Calculated properties

VP2O7 in Fdd2, No. 43; r²SCAN+U; free path beyond which half of the heat is carried at 600 K by the Boltzmann equation in r2SCAN+U 1.3 nm; share of the heat-carrying phonons' scattering that is by four-phonon collisions at 600 K by the Boltzmann equation in r2SCAN+U 35.7 %